Within r2SCAN with semicore states, an O atom (bonded to 4 In at 2.13 to 2.35 Å) (the lower in coupling of 2 such) in glassy In$_{2}$O$_{3}$ (undefected host, quenched structure no. 1) (remark: such values missed their lab check; a learned potential made the glass) is found to have a quadrupole coupling C_Q of ¹⁷O of -2.09 MHz.

Within DFT-r2SCAN, an O atom (bonded to 2 In, 1 Ga and 1 Zn; 2.87 Å from the defect) at an O vacancy holding one H (charge +1; as H on metal; the missing O was bonded to 2 In and 1 Zn; nearest metals Zn at 1.8 Å, In at 2.1 Å, In at 2.1 Å, Ga at 3.3 Å and Zn at 3.5 Å) in melt-quenched amorphous InGaZnO$_{4}$ (quench rate 3 K/ps) (remark: such values missed their lab check; a learned potential made the glass) is found to have a quadrupole coupling C_Q of ¹⁷O of 2.80 MHz and a field-gradient asymmetry η of 0.19.

An O atom (bonded to 1 In and 2 Zn; 2.65 Å from the defect) at an O vacancy (charge +2; the missing O was bonded to 2 In and 2 Zn; nearest metals In at 2.2 Å, Zn at 2.2 Å, Zn at 2.2 Å, In at 2.3 Å and Zn at 3.6 Å) in In-Ga-Zn oxide (amorphous, 5:1:6 metal atomic ratio) was studied in DFT-r2SCAN (remark: such values missed their lab check; a learned potential made the glass; includes a lasting rearrangement of the glass), where its quadrupole coupling C_Q of ¹⁷O equals 4.40 MHz and its field-gradient asymmetry η equals 0.85.

Within DFT-r2SCAN, an O atom (bonded to 3 Ga; 3.09 Å from the defect) at an O vacancy holding one H (charge +1; as H on metal; the missing O was bonded to 1 In, 2 Ga and 1 Zn; nearest metals Ga at 1.8 Å, In at 2.0 Å, Ga at 2.5 Å, Zn at 2.6 Å and Ga at 3.7 Å) in In-Ga-Zn oxide (amorphous, 1:2:1 metal atomic ratio) (remark: such values missed their lab check; a learned potential made the glass) is found to have a quadrupole coupling C_Q of ¹⁷O of 5.40 MHz and a field-gradient asymmetry η of 0.71.